RPBE//r2SCAN+rVV10 gives the etch step (*Si)3Si• + ClF3(g) → (*Si)3SiF + ClF2(g) (the dangling bond taking F from ClF3) on Si(111) with a monolayer of H (one on each outermost Si atom) (lateral cell size: 1.15 nm²) (remark: not checked against measurements; other bonds change too) a reaction energy from separated reactants to separated products of -3.58 eV and a relative energy of the adsorbed product state (separated reactants = 0) of -2.77 eV.